Simulation summary

When an O atom (bonded to 1 In and 2 Ga; 3.44 Å from the defect) at an O vacancy holding one H (charge +1; as H on metal; the missing O was bonded to 2 In and 1 Ga; nearest metals Ga at 1.9 Å, In at 2.1 Å, In at 2.7 Å, In at 3.5 Å and In at 3.6 Å) in amorphous InGaZnO₄ is calculated with HSE06 on r²SCAN geometries (remark: such values missed their lab check; a learned potential made the glass), the nuclear quadrupole coupling constant C_Q of ¹⁷O is 5.55 MHz.